r²SCAN+SOC predicts that V3Sn (space group P4/mmm) has a formation energy of -0.1 eV/atom. Experimentally, V3Sn (cubic, Pm-3n) has a formation enthalpy of -66.9 kJ/mol (298 K). GFN1-xTB (tight binding) gives Al₂Ga₂SbAs₃ (space group Pmm2) (ε_biax = -0.75% in the (001) plane) a volume of 24 Å³/atom. PET-OMat-S (machine-learned potential) gives Sc₃Te₂Se (space group P-3m1) a volume of 24 Å³/atom. WC gives MgSc₃Pd₂ (space group P4/mmm) a density of states within about 0.2 eV of the Fermi level of 0.858 states/eV per atom. r²SCAN+D3(BJ) gives InAlS₃ (space group Cmc2₁) (remark: without LO-TO splitting) a highest zone-center phonon of 486 cm-1. r²SCAN gives Fe₆Al₃VSi₂ (space group Cmmm) a volume of 11 Å³/atom. r²SCAN predicts that WRu₂Ga (space group Fm-3m) has a density of 13.33 g/cm³, a mean distance to the nearest neighbour of 2.642 Å, a lattice constant a of 6.101 Å and a mean distance from the Ga site to its 8 nearest neighbours of 2.642 Å. PBEsol+DMFT gives V₂CIn (space group P6₃/mmc) a largest lasting moment of a d shell in the paramagnet of 0.170 μB, a largest instantaneous moment of a d shell of 1.821 μB and a mass enhancement of the quasiparticles of 1.233. PET-MAD-S 1.6 (machine-learned potential) gives VTa₂W₃ (space group P4/mmm) a formation energy of -0.1 eV/atom. GGA-PBEsol gives BeO₂ (space group Pa-3) (ε_biax = +1% in the (001) plane) an energy relative to the unstrained cell of 1.506 meV/atom and a mean in-plane stress, positive in tension of 3.634 GPa. HSE06 gives Y₂Si₃ (space group Imm2) a bulk modulus of 83 GPa. r²SCAN gives SrLaPt₂Zn₂ (space group P-3m1) a density of 8.971 g/cm³, a mean distance to the nearest neighbour of 2.778 Å, a lattice constant a of 4.416 Å, a lattice constant c of 8.192 Å and a mean distance from the La site to its 12 nearest neighbours of 3.196 Å. HSE06 predicts that GaN (space group R3m) has a computed band gap of 3.1 eV. In the lab, GaN (phase not stated) shows a band gap of 3.4 eV (direct, approximate). DD-RSH-CAM predicts that Zn4S2SeTe (space group Pm) (-0.8% uniaxial strain along [100]) has a computed smallest direct gap of 2.448 eV. r²SCAN+D3(BJ) predicts that ThSe₂Cl₂ (space group C2/m) has a lattice constant a of 6.945 Å, a lattice constant b of 13.35 Å, a lattice constant c of 6.833 Å, a density of 5.170 g/cm³, a mean distance to the nearest neighbour of 2.615 Å and a β of the conventional cell of 110.9 °. HSE06 gives Mg2Hg2SSe3 (space group P3m1) (-3% biaxial strain in the (10-10) plane) a volume of 26 Å³/atom.